DFT results

Formula & Space group & Case & Functional & Remark & Workfunction [eV] \\
\hline
InPd$_3$(100) & Pmmn & slab thickness = 9.2 Å & HSE & - & 4.74 \\
SnCu$_3$(11-20) & P6$_3$/mmc & slab thickness = 11.0 Å & HSE & - & 4.57 \\
RuNb$_2$(001) & I4/mmm & slab thickness = 14.4 Å & HSE & - & 4.15 \\
AlIn$_2$ScN$_4$(11-20) & R3m & slab thickness = 7.9 Å & r²SCAN+D3(BJ)-ATM & - & 4.40 \\
Cu$_2$LaMg & - & (10-10)-oriented film, film thickness ~8 Å & PBEsol+SOC & - & 3.12 \\
Ag$_2$W$_5$(110) & C2/m & slab thickness = 8.7 Å & r²SCAN & - & 4.57 \\
PtAu & P63/mmc & (10-10) surface, 7.3 Å film & HISS & doubtful & 5.72 \\
Au$_4$Nb(100) & I4/m & slab thickness = 9.6 Å & WC & - & 5.05 \\
HfNiP & Pnma & (010) surface, 5.5 Å film & GGA-PBEsol & - & 4.18 \\
Ag$_4$Si(001) & P-42$_1$c & slab thickness = 8.6 Å & HSE & - & 4.16 \\
MgLa2Y & P4mm & (110) surface, 10.4 Å film & r²SCAN & - & 3.01 \\
Sc$_7$Y$_3$(100) & C2/m & slab thickness = 8.3 Å & HISS & - & 3.11 \\